Calculated properties

crystal, space group, system, theory, remark, result
alpha-quartz O₂Si, #154, "tin incorporated on the silicon sublattice paired with a silicon monovacancy, net spin 1 μB at charge -1 and 0 μB at charge -2, in a metastable form at charge -2", DD-r2SCAN, "the same atoms are lower as another defect; it has rearranged away from the named sites; one vibration describes it poorly; the carrier changes its orbital on the way; such barriers missed their lab check, and real ones can be far lower", "Marcus electron-capture barrier, q = -1 1.25 eV; Eb (Marcus), hole capture, q = -2 1.94 eV"
4H-SiC, P63mc, "S on C's site next to interstitial C, on the hexagonal site of C, net spin 0 μB at charge 0 and 1 μB at charge -1", r²SCAN, "it has rearranged away from the named sites; from an extrapolated curve; such barriers missed their lab check, and real ones can be far lower", "Marcus electron-capture barrier, q = 0 0.07 eV; Eb (Marcus), hole capture, q = -1 2.40 eV"
β-N₄Si₃, -, "boron incorporated on the silicon sublattice paired with a silicon antisite on the nitrogen site, on the N site with 3 Si neighbours at a mean 1.73 Å, net spin 0 μB at charge 0 and 1 μB at charge -1", HSE, "the same atoms are lower as another defect; one charge is never the lowest (negative U); such barriers missed their lab check, and real ones can be far lower", "Marcus electron-capture barrier, q = 0 0.01 eV"
wurtzite GaN, P63mc, "Li on Ga's site next to Zn on Ga's site, net spin 2 μB at charge +1 and 1 μB at charge 0", HSE, "from an extrapolated curve; such barriers missed their lab check, and real ones can be far lower", "Marcus electron-capture barrier, q = +1 0.73 eV; hole capture barrier Eb (classical, CCD, initial charge state q = 0) 0.03 eV; Eb (Marcus), hole capture, q = 0 0.03 eV"
cubic O₃Y₂, -, "bismuth incorporated on the yttrium sublattice, on the Y site with 6 O neighbours at a mean 2.28 Å, net spin 0 μB at charge +2 and 1 μB at charge +1", r²SCAN, "one charge is never the lowest (negative U); such barriers missed their lab check, and real ones can be far lower", "Marcus electron-capture barrier, q = +2 1.14 eV"
β-Ga2O3, C2/m, "Hf on Ga's site next to a vacancy of Ga, on the Ga site with 4 O neighbours at a mean 1.84 Å and the Ga site with 4 O neighbours at a mean 1.84 Å, net spin 2 μB at charge 0 and 1 μB at charge -1", HSE, "it has rearranged away from the named sites; one charge is never the lowest (negative U); the carrier changes its orbital on the way; the host also self-traps holes; such barriers missed their lab check, and real ones can be far lower", "Eb (Marcus), hole capture, q = -1 0.08 eV"
anatase O₂Ti, #141, "aluminum incorporated on the titanium sublattice, net spin 1 μB at charge 0 and 0 μB at charge -1", HSE, "the same atoms are lower as another defect; from an extrapolated curve; such barriers missed their lab check, and real ones can be far lower", "Marcus electron-capture barrier, q = 0 0.44 eV"
zinc-blende Si₀.₅Ge₀.₅, -, "boron incorporated on the germanium sublattice paired with a germanium monovacancy, an ordered alloy, net spin 0 μB at charge -1 and 1 μB at charge -2, in a metastable form at charge -1", DD-r2SCAN, "the same atoms are lower as another defect; the spin is unsure; the pair isn't bound at some charges; other motions may carry the capture; such barriers missed their lab check, and real ones can be far lower", "Marcus electron-capture barrier, q = -1 0.19 eV; Eb (Marcus), hole capture, q = -2 0.30 eV"
monoclinic HfO₂, -, "calcium incorporated on the hafnium sublattice paired with a fluorine interstitial, net spin 0 μB at charge -1 and 1 μB at charge -2", r²SCAN, "the same atoms are lower as another defect; a lower electronic state was found; it has rearranged away from the named sites; one charge is never the lowest (negative U); the host also self-traps holes; from an extrapolated curve; such barriers missed their lab check, and real ones can be far lower", "Eb (Marcus), hole capture, q = -2 0.13 eV"
diamond cubic Si, #227, "substitutional carbon paired with a nitrogen interstitial, net spin 0 μB at charge +1 and 1 μB at charge 0", r²SCAN, "other motions may carry the capture; the carrier changes its orbital on the way; such barriers missed their lab check, and real ones can be far lower", "Marcus electron-capture barrier, q = +1 0.25 eV"
HfZrO4, Pc, "Ti on Hf's site, net spin 1 μB at charge +1 and 0 μB at charge 0", HISS, "the same atoms are lower as another defect; the carrier changes its orbital on the way; the host also self-traps holes; such barriers missed their lab check, and real ones can be far lower", "Eb (Marcus), hole capture, q = 0 0.03 eV"
bromellite (BeO), -, "hydrogen interstitial, net spin 0 μB at charge +1 and 1 μB at charge 0, in a metastable form at charge +1", HISS, "one charge is never the lowest (negative U); other motions may carry the capture; one vibration describes it poorly; the carrier changes its orbital on the way; such barriers missed their lab check, and real ones can be far lower", "Eb (Marcus), hole capture, q = 0 0.28 eV"